Crystal & Symmetry & System & Method & Density of states within about 0.2 eV of the Fermi energy [states/eV per atom] \\
\hline
SnZr2(0 0 1) surface & I4/mmm & 14.3 Å thick & GAM & 1.695 \\
Ag3Au4La2 & - & thin (001)-oriented layer, film thickness ~7 Å, plane indexed on the ordered lattice, Cu replacing the outermost Au atoms & r2SCAN & 0.582 \\
InNb8(1 0 0) surface & I4/mmm & 9.8 Å thick & HSE06 & 0.868 \\
In2Ti4Hf2C(1 0 1) surface & I4/mmm & 19.6 Å thick & r2SCAN & 0.911 \\